r²SCAN gives Cu<sub>4</sub>Ag<sub>3</sub> (107) [I4/mmm, tetragonal] a work function of 4.55 eV.

r²SCAN predicts that Ta<sub>2</sub>Mo<sub>5</sub> (11-20) [R-3m, rhombohedral] has a work function of 4.58 eV.

r²SCAN predicts that TaNiP (210) [Pnma, orthorhombic] (nonmagnetic calculation) has a work function of 4.43 eV.

r2SCAN+rVV10 gives Ba<sub>2</sub>F<sub>5</sub> (130) [Ibam, orthorhombic] a work function of 6.74 eV.

r2SCAN+rVV10 gives the (130) surface of NaSn3Te4 [Cmmm] a work function of 4.25 eV.

r²SCAN predicts that NaCuTe<sub>2</sub> (102) [P4/nmm, tetragonal] has a work function of 4.76 eV.

r²SCAN predicts that the (110) surface of Ru3Al2Ge [Cmmm] has a work function of 4.74 eV.

PBEsol predicts that ZrTi<sub>3</sub> (11-20) [P6<sub>3</sub>/mmc, hexagonal] has a work function of 3.46 eV.

r²SCAN predicts that RhSn (201) [P2<sub>1</sub>3, cubic] has a work function of 4.55 eV.

r2SCAN+rVV10 gives Y<sub>3</sub>Pd<sub>2</sub> (21-31) [R-3, rhombohedral] a work function of 3.44 eV.

r²SCAN predicts that the (101) surface of Zr2N [P42/mnm] has a work function of 3.04 eV.

r2SCAN+rVV10 gives Ba<sub>3</sub>V<sub>2</sub>O<sub>7</sub> (001) [I4/mmm, tetragonal] a work function of 1.28 eV.

r²SCAN predicts that SrPd<sub>2</sub>Ga<sub>2</sub> (100) [P4/nmm, tetragonal] has a work function of 3.67 eV.

r²SCAN gives HoRh<sub>2</sub>Sn (301) [I4/mmm, tetragonal] a work function of 3.37 eV.

r²SCAN predicts that L12 ScGa<sub>3</sub> (221) has a work function of 4.03 eV.

r2SCAN+D4 gives BiSc<sub>2</sub>I<sub>2</sub> (0001) [R-3m, rhombohedral] a work function of 3.63 eV.

r²SCAN gives TiPd<sub>2</sub>Cu (111) [I4/mmm, tetragonal] a work function of 4.20 eV.

r²SCAN gives the (10-15) surface of ZrMoN2 [P63/mmc] a work function of 3.71 eV.

r²SCAN gives the (10-10) surface of Ti4AlCO2 [P63/mmc] a work function of 3.34 eV.

r²SCAN predicts that the (10-10) surface of AlZr4N3 [P63/mmc] has a work function of 3.08 eV.

r2SCAN+U predicts that the (010) surface of FeAs3O9 [Cc] has a work function of 7.83 eV.

r²SCAN predicts that HoRh<sub>2</sub>Ge<sub>2</sub> (105) [I4/mmm, tetragonal] has a work function of 4.05 eV.

r²SCAN predicts that LaRhGe<sub>3</sub> (110) [I4mm, tetragonal] has a work function of 3.96 eV.

r²SCAN gives orthorhombic molybdenum nickel boride (112) (nonmagnetic calculation) a work function of 4.92 eV.

r²SCAN gives the As2Co2Pr(102) surface [No. 139] a work function of 4.23 eV.

r²SCAN gives La<sub>2</sub>Rh<sub>3</sub>Cu (10-14) [R-3m, rhombohedral] a work function of 3.01 eV.

r2SCAN+rVV10 gives CsCl-type CaPd (211) a work function of 2.89 eV.

r²SCAN predicts that ZrTa<sub>2</sub>C<sub>3</sub> (103) [Immm, orthorhombic] has a work function of 3.31 eV.

r2SCAN+rVV10 gives the (001) surface of Ta3Cu2 [I4/mmm] a work function of 4.82 eV.

r²SCAN gives BaCd<sub>11</sub> (110) [I4<sub>1</sub>/amd, tetragonal] a work function of 3.54 eV.

r²SCAN gives the (110) surface of Cu3As [Pm-3m] a work function of 4.79 eV.

r²SCAN gives TaIr<sub>2</sub>Zn (110) [I4/mmm, tetragonal] a work function of 4.24 eV.